Simulation summary

Ruddlesden-Popper phase Sr$_{3}$Ti$_{2}$O$_{7}$, (001) film, -0.5% epitaxial strain, I4/mmm phase, ideal RP cell axes, a ≤ b | DFT-LDA (remark: the same calculation in r2SCAN+rVV10 missed its lab check; r2SCAN+rVV10 missed a lab check of how strain shifts anatase's soft mode) | soft-mode frequency along a 103 cm-1 | soft-mode frequency along b 103 cm-1 | soft-mode share of the ionic permittivity along a 0.12 | soft-mode share of the ionic permittivity along b 0.12